Q: What does optB88-vdW//rev-vdW-DF2 give for CH<sub>2</sub>C(CH<sub>2</sub>)O* dissociation to CH<sub>2</sub>C(CH)O* + H* at the (111) surface of platinum (remark: not checked against measurements)?
A: The surface reaction energy ΔE, each adsorbate in its own cell is 0.41 eV.

Q: What does r²SCAN+rVV10 give for the reaction Ru(EtCp)2 → C14H17Ru* + H* (by C-H scission; Ru(EtCp)2 = bis(ethylcyclopentadienyl)ruthenium) at a full inhibitor layer of bis(dimethylamino)dimethylsilane (bound by SiMe2(NMe2)2 → SiC6H17N2* + ½ H2; 1.9 per nm²), less one molecule per cell, on bare Ru(0001) (1.57 nm² cell) (remark: not checked against measurements)?
A: The E(adsorbed products) − E(separated reactants) is -1.04 eV.

Task: estimate the rev-vdW-DF2 result for BF(ads) → B(ads) + F(ads) on Mo(110) with 23.2 B atoms per nm² preadsorbed (periodic surface cell of 1.12 square nanometres) (remark: not checked against measurements).
Answer: surface reaction energy ΔE, each adsorbate in its own cell -0.07 eV

Q: What does optB88-vdW//rev-vdW-DF2 give for cyclo[C(CHCH<sub>2</sub>)CHCHCHCH]* ⟶ cyclo[C(CHCH)CHCHCHCH]* + H* on RuAl(100) with Al termination (remark: not checked against measurements)?
A: The surface reaction energy ΔE, each adsorbate in its own cell is 0.63 eV.

Task: estimate the r²SCAN on r²SCAN+rVV10 geometries result for the reaction Si-O + HCl → Si-Cl + H-O of one molecule with one Si-O bond in FSG (SiOF) with 7 at.% F (modeled as Si<sub>36</sub>F<sub>8</sub>O<sub>68</sub>) (at one 1.59 Å bond picked as typical, with the attacked Si bonded to 1 F and 3 O, and the leaving O to 2 Si at an angle of 153° to the bond) (remark: the same calculation in r2SCAN+rVV10 missed its lab check on reaction energies; the glass is a bond-switching model; the attacked bond doesn't fully break).
Answer: overall reaction energy from the free gas molecule and guest-free glass to the product (negative if downhill) 1.37 eV

Task: estimate the PBE0-D3(BJ) on r²SCAN+rVV10 geometries result for the reaction Si-CH3 + HF → Si-F + CH4 of one molecule with one Si-CH3 bond in non-crystalline SiC hydrogenated to 42 at.% H (cell formula Si<sub>40</sub>C<sub>44</sub>H<sub>60</sub>) (mean from a sample of 3 typical bonds) (remark: the same calculation in r2SCAN+rVV10 missed its lab check on reaction energies; the glass is a bond-switching model).
Answer: reaction energy (relative to the gas-phase molecule and pristine glass, by-product in the gas phase, negative if exothermic) -1.48 eV

Task: estimate the RPBE//rev-vdW-DF2 result for the reaction Rh(C2H4)2(Cp)* → Rh(cyclo[CCHCHCHCH])(C2H4)2* + H* on Rh(211) (remark: this method puts whole depositions too far uphill).
Answer: surface reaction energy ΔE, each adsorbate in its own cell -1.43 eV

Q: What does optB88-vdW//r²SCAN+rVV10 give for the reaction O-H* + Mo(cht)(CO)3 → O-Mo(CO)3(cht·H)* (Mo(cht)(CO)3 = tricarbonyl(cycloheptatriene)molybdenum) on β-phase Si<sub>3</sub>N<sub>4</sub>(0001) covered by 6.0 OH and 6.0 NH per nm² (1.50 nm² periodic slab model) (remark: not checked against measurements; the slab has a lower form)?
A: The E(adsorbed products) − E(separated reactants) is -0.66 eV.

Task: estimate the PBE0-D3(BJ) on r²SCAN+rVV10 geometries result for the reaction Si-N + HBr → Si-Br + H-N of one molecule with one Si-N bond in Si<sub>2</sub>N<sub>2</sub>O (amorphous) (a single 1.78 Å bond taken as typical, Si under attack has 1 Si–O and 3 Si–N bonds, leaving N bridges 3 Si with angles of 123° and 123° to the attacked bond) (remark: the same calculation in r2SCAN+rVV10 missed its lab check on reaction energies; a learned potential made the glass; the molecule splits at another bond first; the attacked bond doesn't fully break).
Answer: overall reaction energy from the free gas molecule and guest-free glass to the product (negative if downhill) 1.68 eV

Task: estimate the HSE06-D3(BJ)//r²SCAN+rVV10 result for the reaction H* + H* → H2(g) (recombinative desorption) at two bonded surface atoms (Si-H and Si-H) on H-terminated Si(110) (1.25 nm² simulation cell) (remark: not checked against measurements).
Answer: energy of reaction to the separated products 2.25 eV, ΔE<sub>r</sub> to the adsorbed product state, prior to desorption 2.16 eV and ΔE<sub>des</sub> of the gaseous product 0.09 eV

Q: What does HSE06-D3(BJ)//r²SCAN+rVV10 give for the reaction O-H* + Hf(NMe2)4 → O-Hf(NMe2)3* + HNMe2 (Hf(NMe2)4 = tetrakis(dimethylamido)hafnium) at a full inhibitor layer of (dimethylamino)trimethylsilane (bound by SiMe3(NMe2) + H* → SiC3H9* + C2H7N; 0.7 per nm²) on methylated amorphous SiO2 (a model of SiOCH), with 2.8 Si-CH3 and 1.4 OH per nm² (1.45 nm² cell) (remark: not checked against measurements; one patch of a glass that a learned potential made; the slab may have a lower form)?
A: The E(adsorbed products) − E(separated reactants) is -1.59 eV and the energy of the separated products relative to the separated reactants is -1.06 eV.

Task: estimate the rev-vdW-DF2//r²SCAN+rVV10 result for the reaction Ru(PhEt)(Et-chd) → Ru(PhEt)* + Et-chd* (Ru(PhEt)(Et-chd) = (1-ethyl-1,4-cyclohexadiene)(ethylbenzene)ruthenium) at a full inhibitor layer of bis(dimethylamino)dimethylsilane (bound by SiMe2(NMe2)2 → SiC4H12N* + C2H6N*; 1.1 per nm²), less one molecule per cell, on bare TiN(100) surface (1.78 nm² periodic slab model) (remark: not checked against measurements).
Answer: E(adsorbed products) − E(separated reactants) -1.77 eV

Task: estimate the rev-vdW-DF2 result for CH<sub>3</sub>CC* dissociation to CH<sub>2</sub>CC* + H* at the (111) surface of copper (remark: not checked against measurements).
Answer: surface reaction energy ΔE, each adsorbate in its own cell 0.68 eV

Q: What does rev-vdW-DF2 give for Cl loss from SiH<sub>3</sub>Cl* to give SiH<sub>3</sub>* and Cl* on the Si-terminated (111) facet of C54-type TiSi<sub>2</sub> already carrying 8.8 Si adatoms per nm² (periodic surface cell of 1.36 square nanometres) (remark: not checked against measurements)?
A: The surface reaction energy ΔE, each adsorbate in its own cell is -0.47 eV.

Task: estimate the r²SCAN+rVV10//rev-vdW-DF2 result for the reaction AlCpI* → AlI* + (Cp)* on Al-terminated γ-TiAl(110) (remark: this method puts whole depositions too far uphill; the slab's lower magnetic state isn't used).
Answer: surface reaction energy ΔE, each adsorbate in its own cell 0.23 eV

Task: estimate the optB88-vdW//rev-vdW-DF2 result for the ring-opening step cyclo[CCHCHCHCH]* -> CHCHCHCHC* on the W(110) surface (remark: not checked against measurements).
Answer: surface reaction energy ΔE, each adsorbate in its own cell -1.03 eV